Within TASK, oxygen interstitial near the heterointerface of an amorphous SiO$_2$ film on amorphous InGaZnO$_4$ (3.7 Å into the amorphous InGaZnO4 from interface 1, bonded to 1 O at charge +2, bonded to 2 Ga + 1 In at charge -2) (remark: one site in one model; the glass itself may hold the carrier; includes a wider rearrangement of the stack; the defect moves or rebonds away from this site; not converged with the cell's size; its depth differs with its charge; the same calculation in HSE06 missed its lab check) is found to have a +2/0 CTL referenced to the VBM of amorphous InGaZnO$_4$ of 0.91 eV and a 0/-2 CTL referenced to the VBM of amorphous InGaZnO$_4$ of 0.96 eV.